When TiMo4Ge3 (titanium molybdenum germanide) (#139) is calculated with optB88-vdW, the density of electronic states g(E) within roughly 0.2 eV on either side of the Fermi level is 0.852 states/eV per atom.

We ran DFT (r2SCAN) on an atomically thin sheet of NbSnSe4 (niobium tin selenide) (biaxially strained in plane by +3%) and found that its WF is 5.69 eV.

When intermetallic Fe4CoGa5 (#123) ((001) in-plane biaxial strain of +2%) is calculated with DFT-PBEsol, the magnetic moment per atom is 0.25 Bohr magnetons per atom.

When intermetallic YRhZn4 (#216) is calculated with MACE-MPA-0 (machine-learned potential), the volume per atom is 15.5 A^3/atom.

We ran DFT (r2SCAN) on intermetallic Au3Cu (#44) and found that its density of electronic states g(E) within roughly 0.2 eV on either side of the Fermi level is 0.231 states/eV per atom, its average electron speed at the Fermi level is 11.58 10⁵ m/s and its ΔE relative to Pmmn is 13.63 meV atom⁻¹.

When TiHfGe2O8 (#82) is calculated with WC, the theoretical lowest direct band-gap energy E_dir is 2.642 eV.

We ran hybrid DFT (HSE06) on intermetallic CaMg3La2Ni4 (#21) and found that its theoretical bandgap is 0.00 eV.

We ran rVV10 on CaVMnP2 (calcium vanadium manganese phosphide) (#119) (remark: doubtful: it relaxed to a cell whose proportions differ from the given one's by over 8%) and found that its density of electronic states g(E) within roughly 0.2 eV on either side of the Fermi level is 0.615 states/eV per atom, its spin polarization ratio near the Fermi energy is -26.97 %, its Hill-averaged shear modulus G_H is 25.38 GPa, its Hill Young's modulus E_H is 67.69 GPa, its single-crystal elastic constant C11 is 102.5 GPa and its single-crystal elastic constant C12 is 67.36 GPa.